First-principles data

With transition-state theory on optB88-vdW//r²SCAN+rVV10, we obtain for tetrakis(dimethylamido)hafnium adsorbed on a full inhibitor layer of hexafluoroacetylacetone (enol) (bound by Hhfac → C5HO2F6* + ½ H2; 2.5 per nm²), less one molecule per cell, on bare Ru(0001) slab (1.57 nm² cell) (remark: not checked against measurements; with estimated vibrations) an Arrhenius desorption activation energy of the intact molecule at 250 °C of 1.79 eV, a log10 of the molecular desorption rate constant in s⁻¹ at 150 °C of 2.2, a log10 of the molecular desorption rate constant in s⁻¹ at 250 °C of 6.3 and a log10 of the molecular desorption rate constant in s⁻¹ at 350 °C of 9.1.
Calculations on HfCl4 adsorbed on a full inhibitor layer of iodoethane (bound by EtI → C2H5* + I*; 2.7 per nm²), less one molecule per cell, on bare Cu(111) slab (1.48 nm² cell) with transition-state theory on rev-vdW-DF2//r²SCAN+rVV10 (remark: not checked against measurements; with estimated vibrations) yield an Arrhenius desorption activation energy of the intact molecule at 250 °C of 0.89 eV, a log10 of the molecular desorption rate constant in s⁻¹ at 150 °C of 6.2, a log10 of the molecular desorption rate constant in s⁻¹ at 250 °C of 8.2 and a log10 of the molecular desorption rate constant in s⁻¹ at 350 °C of 9.6.